Computed values

| Crystal | Space group | Method | Result |
|---|---|---|---|
| Y2MnAsO8 | I-4m2 | DFT-PBEsol | C33 320.7 GPa; C44 55.57 GPa; maximum local spin moment 1.432 μ_B; Voigt-Reuss-Hill Poisson ratio ν_VRH 0.328; polycrystalline longitudinal sound velocity 6.636 km/s; aggregate shear-wave velocity V_S 3.356 km/s |
| CdZn4O5 | I-4 | DFT-PBEsol | C33 159.8 GPa; C44 54.08 GPa; Voigt-Reuss-Hill Poisson ratio ν_VRH 0.386; polycrystalline longitudinal sound velocity 5.475 km/s; aggregate shear-wave velocity V_S 2.358 km/s; θ_D^el 341.7 K |
| Zr6RuSi2 | P-62m | DFT-PBEsol | C33 149.8 GPa; C44 69.68 GPa; Voigt-Reuss-Hill Poisson ratio ν_VRH 0.331; polycrystalline longitudinal sound velocity 5.432 km/s; aggregate shear-wave velocity V_S 2.733 km/s; θ_D^el 341.3 K |
| Hf3Au2CuAl3 | P-62m | DFT-PBEsol | C33 193.1 GPa; C44 102.6 GPa; Voigt-Reuss-Hill Poisson ratio ν_VRH 0.295; polycrystalline longitudinal sound velocity 4.595 km/s; aggregate shear-wave velocity V_S 2.475 km/s; θ_D^el 318.3 K |
| TaNb2Al | P4/mmm | DFT-PBEsol | C33 273.1 GPa; C44 70.92 GPa; Voigt-Reuss-Hill Poisson ratio ν_VRH 0.319; polycrystalline longitudinal sound velocity 5.322 km/s; aggregate shear-wave velocity V_S 2.745 km/s; θ_D^el 355.4 K |
| Sr2NiCu3Si2 | P3m1 | DFT-PBEsol | C33 110.0 GPa; C44 16.92 GPa; Voigt-Reuss-Hill Poisson ratio ν_VRH 0.289; polycrystalline longitudinal sound velocity 4.788 km/s; aggregate shear-wave velocity V_S 2.608 km/s; θ_D^el 325.8 K |
| TaCrP | P-62m | DFT (r2SCAN) | C33 330.7 GPa; C44 169.8 GPa; maximum local spin moment 0.000 μ_B; Voigt-Reuss-Hill Poisson ratio ν_VRH 0.339; polycrystalline longitudinal sound velocity 6.040 km/s; aggregate shear-wave velocity V_S 2.981 km/s |
| Hf2WAl3 | R-3m | HISS | C33 310.0 GPa; C44 131.7 GPa; Voigt-Reuss-Hill Poisson ratio ν_VRH 0.212; polycrystalline longitudinal sound velocity 5.628 km/s; aggregate shear-wave velocity V_S 3.401 km/s; θ_D^el 432.3 K |